{"compound": "NbTaSe5", "space_group": "#107", "method": "MACE-MPA-0 (machine-learned potential)", "lowest optical phonon at the zone centre (negative if imaginary) [cm⁻¹]": -56.04}